| crystal | symmetry | functional | result |
|---|---|---|---|
| La2Cu3Zn5 | Ibam, No. 72 | r²SCAN | spectral width of the indefinite-permittivity range 0.00 eV; average interband ε₂ between 800 and 2500 nm 54 |
| PuAm4O10 | I4/mmm, No. 139 | r²SCAN | abs(m_spin) on Pu (SOC) 3.35 μ_B; abs(m_spin) on Am (SOC) 4.68 μ_B; abs(m_spin) on O (SOC) 0.12 μ_B; net spin moment μ_S from a spin-orbit calculation 23.21 μB per formula unit |
| Sc5Pt2Ga5 | C2/m, No. 12 | r²SCAN | optical absorption per unit volume of a small spherical particle in water between 400 and 700 nm 15 μm²/μm³; optical absorption per unit volume of a small spherical particle in water between 700 and 1350 nm 5.0 μm²/μm³ |
| SrU(BO3)2 | R-3, No. 148 | r²SCAN+U | heat of formation -3.17 eV atom⁻¹ |
| K2ZrS3 | Cmcm | r²SCAN+rVV10 | electron density-of-states effective mass 1.2 m0; effective conduction band density of states (300 K) 3.4e+19 per cm³; ΔE to next CB 1.08 eV; valence-band hole effective mass 0.88 m0; hole density-of-states effective mass 1.6 m0; hole effective density of states (Nv) at 300 K 5.2e+19 per cm³ |
| Cs2TlCu2Cl6 | C2/m, No. 12 | r²SCAN+rVV10 | heat of formation -1.39 eV atom⁻¹ |
| CrSiTe4 | C2/m | r²SCAN+rVV10 | bulk resistivity times mean free path along the axis where the product is largest 146 ×10⁻¹⁶ Ω m² |
| Y4Ru3Rh | Pmmm, No. 47 | r²SCAN | real part of the dielectric constant at a wavelength of 633 nm -2.0; imaginary relative permittivity (2nk) at 633 nm 11 |